DFT-r2SCAN run on Mg3Pd20Si6 (space group Fm-3m, no. 225) finished: interband ε2 (3 eV) = 9.0, interband ε2 (5 eV) = 5.9
DFT-r2SCAN run on Cu3La2Zn2 (space group Cmcm, no. 63) finished: interband ε2 (3 eV) = 10, interband ε2 (5 eV) = 6.5
DFT-r2SCAN run on AuS2TeY4 (space group P2/m, no. 10) finished: interband ε2 (0.5 eV) = 36, interband ε2 (0.75 eV) = 30, interband ε2 (1 eV) = 29, interband ε2 (1.25 eV) = 20, interband ε2 (1.5 eV) = 15, interband ε2 (2 eV) = 7.7
DFT-r2SCAN run on MgPdZnIn (space group Pmmm) finished: interband ε2 (0.5 eV) = 39, interband ε2 (0.75 eV) = 26, interband ε2 (1 eV) = 32, interband ε2 (1.25 eV) = 30, interband ε2 (1.5 eV) = 25, interband ε2 (2 eV) = 14
DFT-r2SCAN run on CrCoPt2 (space group P4/mmm) finished: interband ε2 (3 eV) = 19, interband ε2 (5 eV) = 6.7
DFT-r2SCAN run on MoW5 (space group Cmmm, no. 65) finished: interband ε2 (0.5 eV) = 25, interband ε2 (0.75 eV) = 30, interband ε2 (1 eV) = 21, interband ε2 (1.25 eV) = 18, interband ε2 (1.5 eV) = 19, interband ε2 (2 eV) = 25
DFT-r2SCAN run on Mg5Rb2Tl3 (space group I4/mmm, no. 139) finished: interband ε2 (0.5 eV) = 28, interband ε2 (0.75 eV) = 13, interband ε2 (1 eV) = 19, interband ε2 (1.25 eV) = 21, interband ε2 (1.5 eV) = 21, interband ε2 (2 eV) = 21
DFT-r2SCAN run on B2Nb2Ru5Sc (space group Cmmm, no. 65) finished: interband ε2 (3 eV) = 30, interband ε2 (5 eV) = 15
DFT-r2SCAN run on AgBa2Sn (space group P21/m, no. 11) finished: interband ε2 (0.5 eV) = 5.5, interband ε2 (0.75 eV) = 13, interband ε2 (1 eV) = 20, interband ε2 (1.25 eV) = 19, interband ε2 (1.5 eV) = 15, interband ε2 (2 eV) = 11
DFT-r2SCAN run on AlCaCu2Si (space group Imm2, no. 44) finished: interband ε2 (0.5 eV) = 24, interband ε2 (0.75 eV) = 17, interband ε2 (1 eV) = 11, interband ε2 (1.25 eV) = 12, interband ε2 (1.5 eV) = 18, interband ε2 (2 eV) = 14
DFT-r2SCAN run on Ga2Sn3Y3 (space group Cmcm, no. 63) finished: interband ε2 (0.5 eV) = 42, interband ε2 (0.75 eV) = 34, interband ε2 (1 eV) = 34, interband ε2 (1.25 eV) = 33, interband ε2 (1.5 eV) = 32, interband ε2 (2 eV) = 25
DFT-r2SCAN run on Ni2PPd (space group Cmcm, no. 63) finished: interband ε2 (0.5 eV) = 40, interband ε2 (0.75 eV) = 45, interband ε2 (1 eV) = 35, interband ε2 (1.25 eV) = 28, interband ε2 (1.5 eV) = 28, interband ε2 (2 eV) = 16
DFT-r2SCAN run on AuGaLaNi3 (space group P2/m, no. 10) finished: interband ε2 (0.5 eV) = 84, interband ε2 (0.75 eV) = 52, interband ε2 (1 eV) = 41, interband ε2 (1.25 eV) = 31, interband ε2 (1.5 eV) = 25, interband ε2 (2 eV) = 19
DFT-r2SCAN run on AgCu4Pd4 (space group P-1, no. 2) finished: interband ε2 (3 eV) = 10, interband ε2 (5 eV) = 5.7
DFT-r2SCAN run on Co2NRuZn (space group P4/mmm, no. 123) finished: interband ε2 (3 eV) = 12, interband ε2 (5 eV) = 10
DFT-r2SCAN run on Ge4Pd4Sc2Zr (space group Immm, no. 71) finished: interband ε2 (3 eV) = 15, interband ε2 (5 eV) = 7.9